Simulation summary

Mg₂Sr₃ [P4/mbm], Zr_Sr (4-fold site), substituted fraction x = 1/18
functional: r2SCAN
remark: doubtful
substitution energy: 2.18 eV

Ag₂MgCa₃ [P4/mmm]
functional: HSE06
calculated bandgap: 0.00 eV

Ni₃FeB₂ [C2]
functional: PBEsol
lattice parameter a: 6.490 Å
length of lattice vector b: 4.935 Å
unit-cell edge length c: 6.500 Å
lattice angle β of the conventional cell: 99.32 deg

PrOI (praseodymium oxide iodide) [Cmme]
functional: LDA+U
calculated maximum bandgap in the neighbourhood of the Fermi energy: 3.165 eV
calculated HOMO-LUMO energy gap ΔE_HL: 3.165 eV

fluorite-type PtAl2 [Fm-3m], Cr substituting for Al, 1 in 16
functional: HSE06
substitution energy: 1.49 eV

Ta₄Zr [I4/m], Nb_Ta, substituted fraction x = 1/20
functional: r2SCAN
lattice parameter a: 7.545 Å
unit-cell edge length c: 3.334 Å
average distance from the dopant site to its 14 nearest neighbors: 3.102 Å
change in cell volume per atom: -0.025 %

Au₂ScLuBa₂Te₆ [C2/m]
functional: r2SCAN
formation energy per atom: -1.35 eV atom⁻¹

Hf4NbN5 [I4/m]
functional: r2SCAN
lattice parameter a: 7.128 Å
unit-cell edge length c: 4.506 Å
ρ_calc: 12.72 g/cm^3
average nearest-neighbor distance: 2.221 Å
closest atom–atom distance: 2.212 Å

AlRu₅Ti₄ [P4/mmm]
functional: r2SCAN
DOS within ~0.2 eV of E_F: 0.249 states/eV per atom

(001) Sc₅CN₄ surface [I4/m], film 9.0 angstroms in thickness
functional: r2SCAN
average nearest-neighbor distance: 2.206 Å
film thickness t from the outermost nuclear positions: 6.821 Å
closest atom–atom distance: 2.179 Å

ZnNiIrSr, (11-20)-oriented film, about 8 Å thick, with ruthenium in place of the outermost iridium
functional: r2SCAN
calculated bandgap: 0.00 eV

(110) Mo₂Ta₃ surface [I4/mmm], film 6.8 angstroms in thickness
functional: HSE06
DOS within ~0.2 eV of E_F: 0.702 states/eV per atom

ScSe (scandium monoselenide) [P6₃/mmc], I_Se (site 1 of 2), substituted fraction x = 1/16
functional: PBEsol
DOS within ~0.4 eV of E_F: 0.544 states/eV per atom

Cu₁₃Au₂ [P-1], Li_Au, substituted fraction x = 1/4
functional: r2SCAN
DOS within ~0.4 eV of E_F: 0.284 states/eV per atom

Co2NiCu3 [P3m1], (11-20) surface, 6.2 Å film
functional: vdW-DF-cx
remark: doubtful: it includes the strain energy of another functional's geometry
surface energy: 2.72 J/m²

Ru₅V₄Zr [P4/mmm], neutral Zr_Ru (14-fold site), supercell of 40 atoms
functional: r2SCAN
DOS within ~0.4 eV of E_F: 0.979 states/eV per atom

Cr₃V [P4/mmm], neutral v_Cr (next to 8 Cr), supercell of 32 atoms
functional: LDA
DOS within ~0.4 eV of E_F: 0.818 states/eV per atom

In₃CoY₈ [P6₃mc], neutral Co_In, supercell of 24 atoms
functional: r2SCAN
average nearest-neighbor outward relaxation at the defect site: -0.092 Å
maximum atomic displacement in the host lattice: 0.540 Å

(001) InPtSr surface [P2₁3], film 7.0 angstroms in thickness
functional: vdW-DF3-opt1
work function φ: 3.94 eV

Pt₃V₂S₃Se₇, two-dimensional (2D) nanosheet
functional: r2SCAN
calculated maximum bandgap in the neighbourhood of the Fermi energy: 0.294 eV
calculated HOMO-LUMO energy gap ΔE_HL: 0.294 eV

Lu₃YLa₂O₉ [P3m1], neutral Lu_La (site 2 of 2), 60-atom cell, chemical potentials of the pure elements
functional: HSE06
remark: doubtful: it includes the strain energy of another functional's geometry
ΔE_f: -0.82 eV

(0001) CrMo₂ surface [P-3m1], film 13.2 angstroms in thickness
functional: PBEsol
DOS within ~0.2 eV of E_F: 0.881 states/eV per atom

Ga₄Au₄Ca₂LaSr [C2/m]
functional: SOGGA
DOS within ~0.4 eV of E_F: 0.596 states/eV per atom

Al₈CuCoRu₆ [P4/mmm], neutral V_Ru (site 1 of 4), supercell of 32 atoms
functional: N12
DOS within ~0.4 eV of E_F: 0.572 states/eV per atom